r2SCAN gives hafnium replacing zirconium in CrB-type ZrAl (on 1 of 12 sublattice sites) a substitution energy of 0.16 eV.
r2SCAN+SOC gives Ca substituting for Cu in L12 AuCu3 in Pm-3m (1 in 24) a substitution energy of 0.16 eV.